DFT results

PdPtBi₂O₈ in P2/m ((100) plane strained biaxially by -0.5%) was studied in PBEsol+DMFT, where its maximum equal-time d-shell moment equals 1.145 μ_B.
Mn₅C₃ in I4/mcm (constrained to the Mn₅B₃ lattice) was studied in PBEsol+DMFT, where its maximum equal-time d-shell moment equals 2.374 μ_B and its quasiparticle mass enhancement equals 2.779.
Within PBEsol+DMFT, Rb₃RhO₄ in I4/mmm (-2% uniaxial strain parallel to [100]) is found to have a maximum equal-time d-shell moment of 1.436 μ_B.